First-principles data

crystal, space group, case, functional, remark, result
triclinic C₁₅H₁₂MoN₂O₆, P1̄, -, r²SCAN+rVV10 shifted to the HSE06 gap, -, optical absorption coefficient for vertical transitions at a wavelength of 589 nm 8.8 per μm
hexagonal YNi₃AuB, P6/mmm, -, r2SCAN meta-GGA, -, main component Vzz of the EFG tensor at Au -20.9 ×10²¹ V/m²; Au-site field-gradient asymmetry parameter 0.00
trigonal NaCaMnBr₆, P312, -, HSE06 hybrid DFT, -, largest absolute integrated magnetization in any Mn atomic sphere 4.18 μB; largest absolute integrated magnetization in any Br atomic sphere 0.13 μB
Cs₃Bi₂Br₉ perovskite, -, "substitutional Gd on the Bi site, under the most favorable growth conditions for the defect", r²SCAN+rVV10 with HSE06 band edges, further charges may be stable, formation energy (EF = Eg/2) 0.12 eV
tetragonal CaCuAuGa₂, I4̄m2, -, r2SCAN meta-GGA, -, main component Vzz of the EFG tensor at Au 1.92 ×10²¹ V/m²; Au-site field-gradient asymmetry parameter 0.00; Au quadrupolar coupling constant CQ (absolute value) 25.4 MHz; position of the highest-frequency peak in the gold NQR spectrum 12.7 MHz
tetragonal Ni₂Pt, I4₁/amd, -, r2SCAN meta-GGA, -, main component Vzz of the EFG tensor at Pt 4.48 ×10²¹ V/m²; Pt-site field-gradient asymmetry parameter 0.17
AuHfN, Pmmn, -, r2SCAN meta-GGA, -, daylight transmittance of a 10 nm film 46 %
Ca4GeN4, P21/c, Ca on Ge's site, r²SCAN with HSE06 band edges, -, number of unpaired electrons in the 0 charge state 0.00; number of unpaired electrons in the -1 charge state 1; number of unpaired electrons in the -2 charge state 0.00